## Ca₂Co₂AgAuGe₄ [#21]
optB86b-vdW results
remark: not the ground state; doubtful: it includes the strain energy of another functional's geometry
E_form: -0.32 eV atom⁻¹